Calculated properties

amorphous Ga-Zn oxide (Ga:Zn = 1:5), Zn atom (with a share of the trapped electrons; neighbours O at 1.96 and 2.01 Å; nearest metal Zn at 2.53 Å; 1.6 Å from the defect) at an O vacancy (charge 0; the missing O was bonded to 4 Zn; nearest metals Zn at 1.5 Å, Zn at 1.6 Å, Zn at 2.3 Å, Zn at 2.4 Å and Zn at 3.6 Å)
functional: r2SCAN ΔSCF
remark: not checked against measurements; a learned potential made the glass
Zn 2p core-level binding energy shift relative to the Zn average in the defect-free film: 0.64 eV

amorphous InGaZnO4, Zn atom (neighbours O at 1.92, 1.96 and 2.01 Å; H at 1.74 Å; nearest metal In at 3.09 Å; 1.74 Å from the defect) at an O vacancy holding one H (charge +1; as H on metal; the missing O was bonded to 3 In and 1 Zn; nearest metals Zn at 1.9 Å, In at 2.0 Å, In at 2.4 Å, In at 2.4 Å and Ga at 3.5 Å)
functional: LAK ΔSCF on r2SCAN geometries
remark: not checked against measurements; a learned potential made the glass; without the cell's charged background, about 0.2 eV higher per unit of positive charge
Zn 2p core-level binding energy shift relative to the Zn average in the defect-free film: 1.12 eV

SiO2 on InGaZnO4 (both amorphous, model 2), Zn atom (bonded to 4 O at 1.86 to 2.05 Å; 6.5 Å into the amorphous InGaZnO4 from the interface) in a stack
functional: PBEsol ΔSCF on HSE06 geometries
remark: atoms' shifts narrowly missed their lab check; one small model of the interface
Zn 2p binding energy shift relative to the average inside the amorphous InGaZnO4: 0.03 eV
initial-state component of the zinc 2p chemical shift from the mean peak position inside the amorphous InGaZnO4: 0.15 eV
final-state term of ΔEB(Zn 2p) relative to the mean line inside the a-InGaZnO4: -0.12 eV

In-Ga-Zn oxide (amorphous, 3:1:1 metal atomic ratio), Zn atom (neighbours O at 1.93, 2.08, 2.12 and 2.12 Å; H at 1.78 Å; nearest metal In at 3.08 Å; 1.78 Å from the defect) at an O vacancy holding two H (charge 0; as two H on metals; the missing O was bonded to 2 In and 2 Zn; nearest metals Zn at 1.9 Å, In at 2.2 Å, Zn at 2.5 Å, In at 2.5 Å and Zn at 3.0 Å)
functional: r2SCAN ΔSCF
remark: not checked against measurements; a learned potential made the glass
Zn 2p core-level binding energy shift relative to the Zn average in the defect-free film: 0.50 eV

amorphous In-Zn oxide (In:Zn = 1:1), Zn atom (with a share of the trapped electrons; neighbours O at 2.02, 2.02 and 2.05 Å; nearest metal In at 2.71 Å; 1.7 Å from the defect) at an O vacancy (charge 0; the missing O was bonded to 2 In and 3 Zn; nearest metals Zn at 1.7 Å, In at 2.0 Å, Zn at 2.2 Å, Zn at 2.6 Å and In at 2.6 Å)
functional: r2SCAN ΔSCF
remark: not checked against measurements; a learned potential made the glass
Zn 2p core-level binding energy shift relative to the Zn average in the defect-free film: 0.14 eV

In-Ga-Zn oxide (amorphous, 1:2:1 metal atomic ratio), Zn atom (neighbours O at 1.94, 1.94 and 1.96 Å; H at 1.74 Å; nearest metal Zn at 3.14 Å; 1.74 Å from the defect) at an O vacancy holding one H (charge +1; as H on metal; the missing O was bonded to 1 In, 2 Ga and 1 Zn; nearest metals Zn at 1.9 Å, In at 2.0 Å, Ga at 2.4 Å, Ga at 2.9 Å and Ga at 3.2 Å)
functional: r2SCAN ΔSCF
remark: not checked against measurements; a learned potential made the glass; includes a lasting rearrangement of the glass; without the cell's charged background, about 0.2 eV higher per unit of positive charge
Zn 2p core-level binding energy shift relative to the Zn average in the defect-free film: -0.27 eV

amorphous In-Ga-Zn oxide (In:Ga:Zn = 4:2:3), Zn atom (neighbours O at 1.87, 1.90, 1.96 and 2.28 Å; nearest metal Zn at 3.01 Å; 2.19 Å from the defect) at an O vacancy (charge +2; the missing O was bonded to 1 In, 1 Ga and 1 Zn; nearest metals Zn at 2.2 Å, In at 2.2 Å, Ga at 2.3 Å, Zn at 3.3 Å and In at 3.4 Å)
functional: LAK ΔSCF on r2SCAN geometries
remark: not checked against measurements; a learned potential made the glass; without the cell's charged background, about 0.2 eV higher per unit of positive charge
Zn 2p core-level binding energy shift relative to the Zn average in the defect-free film: 0.34 eV

In-Ga-Zn oxide (amorphous, 10:1:1 metal atomic ratio), Zn atom (neighbours O at 1.91, 1.93, 1.98 and 2.03 Å; nearest metal In at 3.05 Å; 2.22 Å from the defect) at interstitial H (charge +1; as a hydroxyl; nearest metals Zn at 2.2 Å, In at 2.6 Å, In at 2.7 Å, In at 2.8 Å and In at 2.9 Å)
functional: r2SCAN ΔSCF
remark: not checked against measurements; a learned potential made the glass; without the cell's charged background, about 0.2 eV higher per unit of positive charge
Zn 2p core-level binding energy shift relative to the Zn average in the defect-free film: 0.14 eV

amorphous In-Ga-Zn oxide (In:Ga:Zn = 1:1:2), Zn atom (neighbours O at 1.91, 1.94 and 2.04 Å; H at 1.68 Å; nearest metal Zn at 2.72 Å; 1.68 Å from the defect) at an O vacancy holding one H (charge +1; as H on metal; the missing O was bonded to 1 In, 1 Ga and 2 Zn; nearest metals Zn at 2.0 Å, Zn at 2.0 Å, In at 2.2 Å, Ga at 2.5 Å and Zn at 3.4 Å)
functional: HSE06 ΔSCF on r2SCAN geometries
remark: not checked against measurements; a learned potential made the glass; without the cell's charged background, about 0.2 eV higher per unit of positive charge
Zn 2p core-level binding energy shift relative to the Zn average in the defect-free film: 0.45 eV

In-Ga-Zn oxide (amorphous, 1:3:6 metal atomic ratio), Zn atom (neighbours O at 1.90, 2.00, 2.02 and 2.04 Å; nearest metal Zn at 2.97 Å), quenched, defect-free, sample ID 1
functional: r2SCAN ΔSCF
remark: not checked against measurements; a learned potential made the glass
Zn 2p core-level binding energy shift relative to the Zn average in the defect-free film: -0.07 eV

amorphous In-Zn mixed oxide with a molar In-to-Zn ratio of 1:3, Zn atom (neighbours O at 1.98, 2.06, 2.08 and 2.32 Å; H at 1.71 Å; nearest metal Zn at 2.82 Å; 1.71 Å from the defect) at interstitial H (charge -1; as H on metal; nearest metals Zn at 1.7 Å, Zn at 1.8 Å, In at 2.7 Å, Zn at 2.7 Å and Zn at 2.9 Å)
functional: HSE06 ΔSCF on r2SCAN geometries
remark: not checked against measurements; a learned potential made the glass; usually not the lowest form at this charge; without the cell's charged background, about 0.2 eV higher per unit of positive charge
Zn 2p core-level binding energy shift relative to the Zn average in the defect-free film: 0.13 eV

In-Ga-Zn oxide (amorphous, 5:1:3 metal atomic ratio), Zn atom (neighbours O at 1.90, 1.94, 1.99 and 2.02 Å; nearest metal Zn at 2.95 Å; 2.53 Å from the defect) at interstitial H (charge +1; as a hydroxyl; nearest metals Ga at 2.4 Å, Zn at 2.5 Å, Zn at 2.6 Å, Zn at 3.1 Å and Ga at 3.2 Å)
functional: HSE06 ΔSCF on r2SCAN geometries
remark: not checked against measurements; a learned potential made the glass; includes a lasting rearrangement of the glass; without the cell's charged background, about 0.2 eV higher per unit of positive charge
Zn 2p core-level binding energy shift relative to the Zn average in the defect-free film: 0.06 eV

In-Ga-Zn oxide (amorphous, 2:1:3 metal atomic ratio), Zn atom (neighbours O at 1.89, 1.96 and 1.97 Å; H at 1.74 Å; nearest metal Zn at 2.96 Å; 1.74 Å from the defect) at an O vacancy holding one H (charge +1; as H on metal; the missing O was bonded to 2 In and 2 Zn; nearest metals In at 1.9 Å, Zn at 1.9 Å, In at 2.4 Å, Zn at 2.4 Å and Zn at 3.7 Å)
functional: LAK ΔSCF on r2SCAN geometries
remark: not checked against measurements; a learned potential made the glass; without the cell's charged background, about 0.2 eV higher per unit of positive charge
Zn 2p core-level binding energy shift relative to the Zn average in the defect-free film: 0.36 eV

amorphous Ga-Zn mixed oxide with a molar Ga-to-Zn ratio of 1:1, Zn atom (with a share of the trapped electrons; neighbours O at 1.99, 2.00 and 2.06 Å; nearest metal Ga at 2.43 Å; 1.84 Å from the defect) at an O vacancy (charge 0; the missing O was bonded to 2 Ga and 1 Zn; nearest metals Ga at 1.4 Å, Zn at 1.8 Å, Ga at 2.1 Å, Ga at 3.3 Å and Zn at 3.3 Å)
functional: LAK ΔSCF on r2SCAN geometries
remark: not checked against measurements; a learned potential made the glass
Zn 2p core-level binding energy shift relative to the Zn average in the defect-free film: -0.05 eV

In-Ga-Zn oxide (amorphous, 1:3:2 metal atomic ratio), Zn atom (with a share of the trapped electrons; neighbours O at 1.96, 2.05 and 2.07 Å; nearest metal In at 2.67 Å; 2.99 Å from the defect) at interstitial H (charge -1; as a hydroxyl; nearest metals Ga at 2.4 Å, Zn at 2.6 Å, In at 2.9 Å, Zn at 3.0 Å and Zn at 3.0 Å)
functional: LAK ΔSCF on r2SCAN geometries
remark: not checked against measurements; a learned potential made the glass; metals trap two of the electrons, and in HSE06 such forms are almost never as stable as charge +1; includes a lasting rearrangement of the glass; without the cell's charged background, about 0.2 eV higher per unit of positive charge
Zn 2p core-level binding energy shift relative to the Zn average in the defect-free film: 0.13 eV

In-Ga-Zn oxide (amorphous, 2:1:2 metal atomic ratio), Zn atom (with a share of the trapped electrons; neighbours O at 1.94, 2.01 and 2.03 Å; nearest metal In at 2.53 Å; 4.33 Å from the defect) at interstitial H (charge -1; as a hydroxyl; nearest metals Zn at 2.6 Å, In at 2.7 Å, In at 2.7 Å, Zn at 2.9 Å and In at 2.9 Å)
functional: LAK ΔSCF on r2SCAN geometries
remark: not checked against measurements; a learned potential made the glass; it may ionize in a larger cell; metals trap two of the electrons, and in HSE06 such forms are almost never as stable as charge +1; without the cell's charged background, about 0.2 eV higher per unit of positive charge
Zn 2p core-level binding energy shift relative to the Zn average in the defect-free film: -0.69 eV

In-Ga-Zn oxide (amorphous, 3:1:2 metal atomic ratio), Zn atom (neighbours O at 1.93, 1.93, 2.05 and 2.15 Å; nearest metal In at 3.10 Å), quenched, defect-free, sample ID 3
functional: LAK ΔSCF on r2SCAN geometries
remark: not checked against measurements; a learned potential made the glass
Zn 2p core-level binding energy shift relative to the Zn average in the defect-free film: 0.15 eV

In-Ga-Zn oxide (amorphous, 1:1:4 metal atomic ratio), Zn atom (neighbours O at 1.92, 2.00 and 2.12 Å; H at 1.63 Å; nearest metal Ga at 2.93 Å; 1.64 Å from the defect) at an O vacancy holding one H (charge -1; as H on metal; the missing O was bonded to 1 In, 1 Ga and 2 Zn; nearest metals Zn at 1.6 Å, In at 1.6 Å, Zn at 2.1 Å, Zn at 2.4 Å and Ga at 2.9 Å)
functional: HSE06 ΔSCF on r2SCAN geometries
remark: not checked against measurements; a learned potential made the glass; it may ionize in a larger cell; metals trap two of the electrons, and in HSE06 such forms are almost never as stable as charge +1; without the cell's charged background, about 0.2 eV higher per unit of positive charge
Zn 2p core-level binding energy shift relative to the Zn average in the defect-free film: 0.60 eV

amorphous Ga-Zn mixed oxide with a molar Ga-to-Zn ratio of 1:2, Zn atom (neighbours O at 1.88, 1.89 and 1.93 Å; nearest metal Ga at 2.91 Å; 2.44 Å from the defect) at interstitial H (charge +1; as a hydroxyl; nearest metals Ga at 2.4 Å, Zn at 2.4 Å, Zn at 2.4 Å, Zn at 2.7 Å and Zn at 2.9 Å)
functional: HSE06 ΔSCF on r2SCAN geometries
remark: not checked against measurements; a learned potential made the glass; includes a lasting rearrangement of the glass; without the cell's charged background, about 0.2 eV higher per unit of positive charge
Zn 2p core-level binding energy shift relative to the Zn average in the defect-free film: 1.12 eV

B4 zinc oxide, H_i–Mg_Zn pair, charge +1, atom: Zn with 4 O at 1.90 to 2.26 Å and 3 Zn at 2.73 to 2.74 Å, 2.1 Å from the defect
functional: HSE06 ΔSCF on r2SCAN geometries
remark: such values missed their lab check, which had only other elements
ΔEB(Zn 2p) relative to the perfect crystal: 1.11 eV

amorphous In-Zn oxide (In:Zn = 2:1), Zn atom (with a share of the trapped electrons; neighbours O at 1.98, 2.00 and 2.09 Å; nearest metal In at 2.58 Å; 1.82 Å from the defect) at an O vacancy (charge 0; the missing O was bonded to 3 In and 1 Zn; nearest metals In at 1.7 Å, Zn at 1.8 Å, In at 2.2 Å, In at 3.0 Å and In at 3.3 Å)
functional: LAK ΔSCF on r2SCAN geometries
remark: not checked against measurements; a learned potential made the glass; it may ionize in a larger cell
Zn 2p core-level binding energy shift relative to the Zn average in the defect-free film: -0.10 eV